First-principles data

the LaBr₂ + NH₂ dissociation channel of the isolated LaBr₂(NH₂) molecule was studied in ωB97M-V//ωB97X-D3(BJ) (remark: not checked against measurements), where its BDE at 0 K equals 4.35 eV.